{"formula": "MnAlF₇", "sg": "Pmmn, no. 59", "xc": "r²SCAN+U", "mean voltage with Li down to 1.5 V [V]": 3.38, "capacity for Li down to 1.5 V [mAh/g]": 499, "change of volume with Li down to 1.5 V [%]": -7}
{"formula": "PbHfF₈", "sg": "I4̄m2, no. 119", "xc": "r²SCAN", "mean voltage with Li down to 1.5 V [V]": 3.87, "capacity for Li down to 1.5 V [mAh/g]": 199, "change of volume with Li down to 1.5 V [%]": 26}